Calculations on TiI4 adsorbed on H/Si(100)-(2×1) at one H per dimer atom (slab cell with a surface area of 1.18 nm²) with r²SCAN+rVV10 yield a supercell dipole moment change due to adsorption, positive when the positive end points to the vacuum of 0.00 e Å, a ZPVE contribution to the adsorption energy of 0.01 eV and an adsorption entropy from harmonic vibrational frequencies at 250 °C and 1 bar of -181 J/(mol K).

Calculations on imidazole adsorbed on methylated a-SiO2 (SiOCH model) with 2.8 Si-CH3 and 1.4 OH per nm² (slab cell with a surface area of 1.45 nm²) with r²SCAN+rVV10 (remark: one patch of a glass that a learned potential made; the slab may have a lower form) yield a supercell dipole moment change due to adsorption, positive when the positive end points to the vacuum of -0.03 e Å, a ZPVE contribution to the adsorption energy of 0.06 eV and an adsorption entropy from harmonic vibrational frequencies at 250 °C and 1 bar of -178 J/(mol K).

Calculations on HCOOH adsorbed on amorphous HfO2 with 6.7 OH per 100 Å² of surface (slab cell with a surface area of 1.19 nm²) with r²SCAN+rVV10 (remark: one patch of a glass that a learned potential made) yield a supercell dipole moment change due to adsorption, positive when the positive end points to the vacuum of 0.08 e Å, a ZPVE contribution to the adsorption energy of 0.01 eV and an adsorption entropy from harmonic vibrational frequencies at 250 °C and 1 bar of -171 J/(mol K).

Calculations on H2O adsorbed on a full inhibitor layer of 3-hexyne (bound by hexyne → C6H9* + ½ H2; 3.2 per nm²) on bare Ru(0001) (1.57 nm² cell) with r²SCAN+rVV10 yield a supercell dipole moment change due to adsorption, positive when the positive end points to the vacuum of 0.02 e Å, an adsorbate-induced work function shift of -0.03 eV, a ZPVE contribution to the adsorption energy of 0.10 eV and an adsorption entropy from harmonic vibrational frequencies at 250 °C and 1 bar of -154 J/(mol K).

With r²SCAN+rVV10, we obtain for bis(dimethylamino)dimethylsilane adsorbed on non-crystalline Si3N4 with 4.3 surface NH2 and 4.3 surface NH per square nanometer (slab cell with a surface area of 1.16 nm²) (remark: one patch of a glass that a learned potential made; the slab has a lower form) a supercell dipole moment change due to adsorption, positive when the positive end points to the vacuum of 0.09 e Å, a ZPVE contribution to the adsorption energy of 0.04 eV and an adsorption entropy from harmonic vibrational frequencies at 250 °C and 1 bar of -194 J/(mol K).

With r²SCAN+rVV10, we obtain for H2O adsorbed on a full inhibitor layer of acetic acid (bound by AcOH + OH* → C2H3O2* + H2O; 5.6 per nm²) on Cu2O(100) with 5.6 bridging OH per nm² (a model of copper's native oxide) (1.43 nm² cell) (remark: the reference surface relaxed to a lower form) a supercell dipole moment change due to adsorption, positive when the positive end points to the vacuum of -0.01 e Å, a ZPVE contribution to the adsorption energy of 0.11 eV and an adsorption entropy from harmonic vibrational frequencies at 250 °C and 1 bar of -155 J/(mol K).

With r²SCAN+rVV10, we obtain for (2,4-dimethylpentadienyl)(ethylcyclopentadienyl)ruthenium adsorbed on amorphous TiO2 with 4.1 OH per 100 Å² of surface (slab cell with a surface area of 1.46 nm²) (remark: one patch of a glass that a learned potential made) a supercell dipole moment change due to adsorption, positive when the positive end points to the vacuum of 0.47 e Å, a ZPVE contribution to the adsorption energy of 0.04 eV and an adsorption entropy from harmonic vibrational frequencies at 250 °C and 1 bar of -191 J/(mol K).

Calculations on (dimethylamino)trimethylsilane adsorbed on bare Cu(100) (1.01 nm² cell) with r²SCAN+rVV10 yield a supercell dipole moment change due to adsorption, positive when the positive end points to the vacuum of 0.68 e Å, an adsorbate-induced work function shift of -1.23 eV, a ZPVE contribution to the adsorption energy of -0.01 eV and an adsorption entropy from harmonic vibrational frequencies at 250 °C and 1 bar of -188 J/(mol K).